Calculated properties

Q: What does r²SCAN+rVV10 give for an NbOI2-type monolayer of NbOBr2 (at +4% strain along the metal-oxygen chain axis with the other axis held, uniform polarization reversal at fixed lattice) (remark: not checked against measurements)?
A: The switching barrier is 178.26 meV per 8-atom cell.

Q: What does HSE06 on r²SCAN+rVV10 geometries give for a one-monolayer-thick NbOI₂ nanosheet adopting the NbOI₂ structure type (at +2% strain along the metal-oxygen chain axis with the other axis held, uniform polarization reversal at fixed lattice) (remark: not checked against measurements; not at this method's own saddle)?
A: The switching barrier is 115.96 meV per 8-atom cell.

Task: estimate the HSE06 on r²SCAN+rVV10 geometries result for monolayer NbOCl₂ (NbOI₂ type) (at +2% strain along the metal-oxygen chain axis with the other axis held, uniform polarization reversal at fixed lattice) (remark: not checked against measurements; not at this method's own saddle).
Answer: switching barrier 124.89 meV per 8-atom cell